Simulation summary

crystal; system; theory; carbon-13 contact hyperfine coupling [MHz]; axial component b of the carbon-13 hyperfine tensor (A∥ = a + 2b) [MHz]; spin density integrated over the atom's Voronoi cell [electrons]
4H-carborundum; vacancy–Cl defect pair (V_{C}–Cl_{C}), 4H polytype, charge +2, spin 1/2, on the quasi-cubic site of C and the quasi-cubic site of C, about C1 symmetry, nucleus: C with 4 Si at 1.88 to 2.01 Å, 4.62 Å from the atom with the most spin; DD-PBE0 on HSE06 geometries; 41.2; 5.26; 0.055